Ge-H oxidation of the Ge model cluster GeH2(GeH3)-H by ClO⁻(aq), 3 additional explicit water molecules, 1 M etchant, single-step oxidation
functional: LC-ωPBE-D3(BJ)/SMD//B3LYP-D4
remark: this method missed its lab check; B3LYP-D4 and ωB97M-V disagree, so the saddle may be misplaced; only the oxidant's O transfer was searched, and its Cl transfer may be much faster; ωB97M-V's barriers for Ge and SiGe are far above those from measured etch rates
Gibbs energy barrier at 25 °C (largest rise from the reactants or any minimum reached first): 158.6 kJ/mol
log10 of the Eyring rate per bond in s⁻¹ (25 °C, 1 mol/L of etchant): -15.0

perovskite KNbO3, (110) film at +2% biaxial strain, space group Cm, pseudocubic axes a ≤ b
functional: r²SCAN+rVV10
remark: not checked against measurements; functionals give different space groups; one mode may be slightly unstable
lattice constant a: 4.021 Å
lattice constant b: 4.023 Å
lattice constant c: 4.087 Å
volume per formula unit: 66.07 Å³
mean bond angle at the anions that join octahedra: 170.3 degrees
largest deviation of a cell angle from 90°: 1.9 degrees

orthorhombic dinickel silicide (space group Pnma, #62), Mg dissolved, element-rich limits at μi = μi(pure element) or where a vacancy formation energy reaches zero, other compounds neglected
functional: r2SCAN
remark: this method missed its lab check
equilibrium activation energy of diffusion by Ni vacancies, from its most stable site (Ni-rich): 4.08 eV
equilibrium activation energy of diffusion by Ni vacancies, from its most stable site (Si-rich): 1.65 eV

monoclinic zirconia (space group P2_1/c, #14), Os at the Zr position, charge +3, spin 1/2, about C1 symmetry, nucleus: O with 1 Os at 2.11 Å, 3 Zr at 2.22 to 2.35 Å and 2 O at 2.34 to 2.39 Å, 2.11 Å from the atom with the most spin
functional: PBEsol on HSE06 geometries
isotropic ¹⁷O hyperfine coupling a: 0.81 MHz
axial ¹⁷O hyperfine coupling b (A∥ = a + 2b): 1.93 MHz
quadrupole coupling eQVzz/h of ¹⁷O: -5.66 MHz
net spin on the atom (in its Voronoi cell): 0.004 electrons

amorphous In-Ga oxide (In:Ga = 1:2), O atom (neighbours Ga at 1.82 Å (which has 4 O), Ga at 1.89 Å (5 O), Ga at 1.99 Å (5 O); 2.56 Å from the defect) at interstitial H (charge -1; as H on metal; nearest metals Ga at 1.5 Å, Ga at 2.5 Å, Ga at 3.0 Å, Ga at 3.1 Å and Ga at 3.3 Å)
functional: HSE06 on r²SCAN geometries
remark: such values missed their lab check; a learned potential made the glass; usually not the lowest form at this charge
quadrupole coupling C_Q of ¹⁷O: 4.49 MHz
field-gradient asymmetry η: 0.30

substrate-free HfO2 film with a thickness of 8 cation layers, cut parallel to the (101) plane of the polar Pca21 crystal, polarization along the c axis, (1×2) surface cell, 1 O²⁻ added to the positive side and 1 removed from the negative side per 73 Å²
functional: r²SCAN on r²SCAN+rVV10 geometries
remark: not checked against measurements; the bare film is only metastable
energy change from the bare film (per pair of charges put on the faces, negative if favorable): -1.759 eV

isolated Sn adatom on fully H-terminated diamond(111), one H per top C atom
functional: PBEsol
remark: the same calculation in r2SCAN+rVV10 missed its lab check on barriers
hopping diffusion barrier in the easiest direction: 0.014 eV

the gas-phase dissociative electron attachment e⁻ + Sn(nBu)Cl2 → Sn(nBu)Cl⁻ + Cl
functional: CCSD(T)//ωB97X-D3(BJ)
remark: not checked against measurements
thermochemical threshold energy at 0 K: 1.25 eV

amorphous oxide with a metal composition of In:Ga:Zn = 2:1:2, O atom (bonded to 3 In at 2.07 to 2.12 Å), defect-free, melt-quenched sample 6
functional: HSE06 on r²SCAN geometries
remark: such values missed their lab check; a learned potential made the glass
quadrupole coupling C_Q of ¹⁷O: 5.29 MHz

amorphous oxide of In and Zn in the atomic ratio 2:1, O atom (bonded to 1 In and 2 Zn at 1.91 to 2.10 Å), defect-free, melt-quenched sample 5
functional: r2SCAN
remark: such values missed their lab check; a learned potential made the glass
quadrupole coupling C_Q of ¹⁷O: 3.94 MHz
field-gradient asymmetry η: 0.63

F-43m BAs containing 5.7×10²⁰ cm⁻³ of O_As defects (1.56% of As sites), periodic impurities in the neutral charge state, lattice vectors from r2SCAN before doping, defect point group C2v, SOC off
functional: LAK on r²SCAN geometries
remark: not checked against measurements; another form is close in energy, and other methods may prefer it
shift of the valence band edge on doping (aligned at the host's cores): -0.026 eV
spectral weight kept by the valence band edge: 79 %
share of the valence band edge on O: 1.6 %
spin splitting of the valence band edge (minority minus majority): -0.015 eV

amorphous In-Zn oxide (In:Zn = 1:3), O atom (bonded to 2 In and 2 Zn; to 2 In and 1 Zn without the defect; 3.36 Å from the defect) at interstitial H (charge +1; as a hydroxyl; nearest metals Zn at 2.4 Å, Zn at 2.4 Å, Zn at 2.5 Å, Zn at 2.5 Å and In at 3.0 Å)
functional: LAK on r²SCAN geometries
remark: such values missed their lab check; a learned potential made the glass; includes a lasting rearrangement of the glass
quadrupole coupling C_Q of ¹⁷O: -3.34 MHz